DFT results

Compound  Space group  Method  Computed SOC-corrected minimum direct gap [eV]
CdTl$_{2}$I$_{2}$F$_{2}$  #139  r2SCAN+rVV10  2.25
RhHgKCl$_{6}$  #163  r2SCAN+rVV10  2.27